First-principles data

a-InGaZnO₄ model prepared by cooling at 270 K/ps, O atom (bonded to 1 In, 1 Ga and 1 Zn; 3.63 Å from the defect) at an O vacancy holding one H (charge -1; as H on metal; the missing O was bonded to 2 In, 1 Ga and 1 Zn; nearest metals Zn at 1.8 Å, In at 1.8 Å, Ga at 1.9 Å, In at 2.7 Å and Ga at 3.3 Å) / LAK on r2SCAN geometries (remark: such values missed their lab check; a learned potential made the glass; it may ionize in a larger cell; metals trap two of the electrons, and in HSE06 such forms are almost never as stable as charge +1; includes a lasting rearrangement of the glass) / ¹⁷O C_Q: 4.25 MHz
SiHCH₃ adsorbate on a Sc/Si-terminated ScSi(010) slab (bulk axes c < a < b) / RPBE//rev-vdW-DF2 (remark: the same calculation in rev-vdW-DF2 missed its lab check) / E_f [CH₄(g)/SiH₄(g)/H₂(g) reference]: 0.26 eV